We ran HSE06 on r2SCAN geometries on a Ga atom (bonded to 5 O; 3.89 Å from the defect) at an O vacancy with one H 2.0 Å away (charge -1; as H on metal; the missing O was bonded to 2 Ga and 2 Zn; the metals nearest to the vacant site are Ga at 1.5 Å, Zn at 1.6 Å, Ga at 2.0 Å, Zn at 2.7 Å and Zn at 2.8 Å) in amorphous GaZnO_x (Ga/Zn = 2/1) (remark: such values missed their lab check; a learned potential made the glass; metals trap two of the electrons) and found that its ⁷¹Ga NMR quadrupolar coupling parameter C_Q is 24.2 MHz.
When a Ga atom (bonded to 4 O; 2.71 Å from the defect) at interstitial H (charge +1; as a hydroxyl; nearest metals Zn at 2.4 Å, Zn at 2.4 Å, Zn at 2.6 Å, Ga at 2.7 Å and Zn at 2.7 Å) in amorphous Ga-Zn oxide (Ga:Zn = 1:1) is calculated with HSE06 on r2SCAN geometries (remark: such values missed their lab check; a learned potential made the glass; includes a lasting rearrangement of the glass), the ⁷¹Ga NMR quadrupolar coupling parameter C_Q is 9.8 MHz.
When a Ga atom (bonded to 5 O at 1.85 to 2.10 Å) (the lower in coupling of 2 such) in amorphous Ga2O3 (quenched, defect-free, sample ID 7) is calculated with LAK on r2SCAN geometries (remark: such values missed their lab check; a learned potential made the glass), the ⁷¹Ga NMR quadrupolar coupling parameter C_Q is -16.1 MHz.
When a Ga atom (with a share of the trapped electrons; neighbours O at 1.92, 1.95, 2.00 and 2.01 Å; nearest metal Ga at 2.53 Å; 1.65 Å from the defect) at an O vacancy (charge 0; the missing O was bonded to 3 Ga; nearest metals Ga at 1.5 Å, Ga at 1.6 Å, Ga at 2.3 Å, Ga at 3.4 Å and Ga at 3.4 Å) in amorphous GaZnO_x (Ga/Zn = 5/1) is calculated with HSE06 on r2SCAN geometries (remark: such values missed their lab check; a learned potential made the glass), the ⁷¹Ga NMR quadrupolar coupling parameter C_Q is -18.3 MHz and the asymmetry parameter η of the electric field gradient tensor is 0.44.
We ran LAK on r2SCAN geometries on a Ga atom (bonded to 5 O at 1.91 to 2.00 Å) in amorphous In-Ga oxide (In:Ga = 1:2) (defect-free, quenched sample 6) (remark: such values missed their lab check; a learned potential made the glass) and found that its ⁷¹Ga NMR quadrupolar coupling parameter C_Q is -16.5 MHz.
When a Ga atom (bonded to 4 O at 1.85 to 1.88 Å) in amorphous phase of In-Ga-Zn-O with 1:4:1 cation stoichiometry (quenched, defect-free, sample ID 3) is calculated with LAK on r2SCAN geometries (remark: such values missed their lab check; a learned potential made the glass), the ⁷¹Ga NMR quadrupolar coupling parameter C_Q is 13.7 MHz.
We ran DFT-r2SCAN on a Ga atom (neighbours O at 1.83, 1.88 and 1.88 Å; H at 1.63 Å; nearest metal Ga at 3.14 Å; 1.63 Å from the defect) at an O vacancy holding two H (charge 0; as two H on metals; the missing O was bonded to 2 In and 1 Ga; nearest metals In at 1.8 Å, Ga at 2.0 Å, In at 2.9 Å, Zn at 3.1 Å and In at 3.3 Å) in amorphous phase of In-Ga-Zn-O with 3:1:1 cation stoichiometry (remark: such values missed their lab check; a learned potential made the glass; includes a lasting rearrangement of the glass) and found that its ⁷¹Ga NMR quadrupolar coupling parameter C_Q is 8.0 MHz and its asymmetry parameter η of the electric field gradient tensor is 0.85.